Calculated properties

| formula | case | functional | remark | result |
|---|---|---|---|---|
| amorphous Si3N4 with 4.3 NH2 and 4.3 NH per nm² | reaction [C4H10N]H* + HfCp(NMe2)3 → [C4H10N]Hf(C5H5)(NMe2)2* + HNMe2 (HfCp(NMe2)3 = (cyclopentadienyl)tris(dimethylamido)hafnium) at a full inhibitor layer of butylamine (bound by BuNH2 → C4H11N*; 1.7 per nm²), 1.16 nm² cell, gas at 10 Pa | transition-state theory on optB88-vdW//r2SCAN+rVV10 | not checked against measurements; an unconfirmed saddle; its edge-sharing tetrahedra may be unusually reactive; one patch of a glass that a learned potential made; other bonds change too; the slab has a lower form; with estimated vibrations | Arrhenius activation energy of the reaction from the adsorbed state (250 °C) 0.95 eV; log10 of the rate constant of the reaction from the adsorbed state in s⁻¹ (250 °C) 2.7; log10 of the reaction probability per collision (250 °C) -4.5 |
| hydroxylated monoclinic ZrO2(-111), with 4.5 bridging OH per nm² | reaction [C4H10O3P]H* + Ru(EtCp)2 → [C4H10O3P]Ru(EtCp)* + EtCpH (Ru(EtCp)2 = bis(ethylcyclopentadienyl)ruthenium) at a full inhibitor layer of butylphosphonic acid (bound by BuPO3H2 + OH* → PC4H10O3* + H2O; 4.5 per nm²), 1.33 nm² cell, gas at 10 Pa | transition-state theory on ωB97M-V//r2SCAN+rVV10 | not checked against measurements; the reference layer relaxed to a lower form; with estimated vibrations | Arrhenius activation energy of the reaction from the adsorbed state (250 °C) 3.18 eV; log10 of the rate constant of the reaction from the adsorbed state in s⁻¹ (250 °C) -18.2; log10 of the reverse rate constant in s⁻¹ (250 °C) 3.6; Arrhenius activation energy of desorption of the gaseous product (250 °C) 0.94 eV; log10 of the rate constant of desorption of the gaseous product in s⁻¹ (250 °C) 7.3; log10 of the reaction probability per collision (250 °C) -28.1 |
| Ru(0001) (clean surface) | reaction Ru(chd)(CO)3 → C9H7O3Ru* + H* (by C-H scission; Ru(chd)(CO)3 = tricarbonyl(1,3-cyclohexadiene)ruthenium) at a full inhibitor layer of acetic acid (bound by AcOH → C2H3O2* + ½ H2; 7.6 per nm²), less one molecule per cell,, supercell area 1.57 nm², p_gas = 10 Pa | transition-state theory on optB88-vdW//r2SCAN+rVV10 | not checked against measurements; with estimated vibrations | Arrhenius activation energy of the reaction from the adsorbed state (250 °C) 1.73 eV; log10 of the rate constant of the reaction from the adsorbed state in s⁻¹ (250 °C) -6.4; log10 of the reaction probability per collision (250 °C) -19.5 |
| pristine (100) surface of TiN | reaction Ru(dmbd)(CO)3 → Ru(CO)3* + dmbd* (Ru(dmbd)(CO)3 = tricarbonyl(2,3-dimethylbutadiene)ruthenium) at a full inhibitor layer of pyridine (bound by pyridine → C5H4N* + ½ H2; 4.5 per nm²), supercell area 1.78 nm², p_gas = 10 Pa | transition-state theory on r2SCAN+rVV10 | not checked against measurements; from a constrained structure, not a true saddle; its electronic state is in doubt; with estimated vibrations | Arrhenius activation energy of the reaction from the adsorbed state (250 °C) 5.84 eV; log10 of the prefactor of the reaction from the adsorbed state in s⁻¹ (250 °C) 11.1; log10 of the rate constant of the reaction from the adsorbed state in s⁻¹ (250 °C) -45.2 |
| Cu(111) (clean surface) | reaction Hf(NEtMe)4 → Hf(NEtMe)3* + NEtMe* (Hf(NEtMe)4 = tetrakis(ethylmethylamido)hafnium) at a full inhibitor layer of acetylacetone (enol) (bound by Hacac → C5H7O2* + ½ H2; 2.7 per nm²), supercell area 1.48 nm², p_gas = 10 Pa | transition-state theory on optB88-vdW//r2SCAN+rVV10 | not checked against measurements; from a constrained structure, not a true saddle; the inhibitors move aside, over an unknown barrier; the top may be a constrained point on the way into the layer; with estimated vibrations | Arrhenius activation energy of the reaction from the adsorbed state (250 °C) 1.00 eV; log10 of the rate constant of the reaction from the adsorbed state in s⁻¹ (250 °C) 3.5; log10 of the reaction probability per collision (250 °C) -3.8 |
| a-Al₂O₃ with a surface OH coverage of 7.2 per nm² | reaction [C4H7O2]* + Mo(CO)6 → [C4H7O2]Mo(CO)5* + CO at a full inhibitor layer of butanoic acid (bound by nPrCOOH + OH* → C4H7O2* + H2O; 4.5 per nm²), supercell area 1.11 nm², p_gas = 10 Pa | transition-state theory on rev-vdW-DF2//r2SCAN+rVV10 | not checked against measurements; one patch of a glass that a learned potential made; the slab has a lower form; with estimated vibrations | Arrhenius activation energy of the reaction from the adsorbed state (250 °C) 1.66 eV; log10 of the rate constant of the reaction from the adsorbed state in s⁻¹ (250 °C) -3.7; log10 of the reverse rate constant in s⁻¹ (250 °C) 10.0; log10 of the reaction probability per collision (250 °C) -17.2 |
| methyl-terminated amorphous SiO₂ with residual OH (2.8 Si-CH₃ and 1.4 OH per nm²), a model of SiOCH | reaction O-H* + Ru(C6H6)(chd) → O-Ru(C6H6)(chd·H)* (Ru(C6H6)(chd) = (benzene)(1,3-cyclohexadiene)ruthenium), supercell area 1.45 nm², p_gas = 10 Pa | transition-state theory on r2SCAN+rVV10 | this method missed its lab check on sticking probabilities; a lower path may exist; one patch of a glass that a learned potential made; the slab may have a lower form | Arrhenius activation energy of the reaction from the adsorbed state (250 °C) 1.00 eV; log10 of the prefactor of the reaction from the adsorbed state in s⁻¹ (250 °C) 11.7; log10 of the rate constant of the reaction from the adsorbed state in s⁻¹ (250 °C) 2.1; log10 of the reverse rate constant in s⁻¹ (250 °C) 4.5; log10 of the forward rate per site in s⁻¹, ignoring the reverse reaction (250 °C) -5.1 |
| a-HfO₂ with a surface OH coverage of 6.7 per nm² | reaction O-H* + Ru(EtCp)2 → O-Ru(EtCp)* + EtCpH (Ru(EtCp)2 = bis(ethylcyclopentadienyl)ruthenium) at a full inhibitor layer of butanethiol (bound by BuSH + OH* → C4H9S* + H2O; 3.3 per nm²), less one molecule per cell,, supercell area 1.19 nm², p_gas = 10 Pa | transition-state theory on ωB97M-V//r2SCAN+rVV10 | not checked against measurements; a lower path may exist; one patch of a glass that a learned potential made; with estimated vibrations | Arrhenius activation energy of the reaction from the adsorbed state (250 °C) 2.52 eV; log10 of the rate constant of the reaction from the adsorbed state in s⁻¹ (250 °C) -11.8; log10 of the reverse rate constant in s⁻¹ (250 °C) 4.4; log10 of the forward rate per site in s⁻¹, ignoring the reverse reaction (250 °C) -15.5 |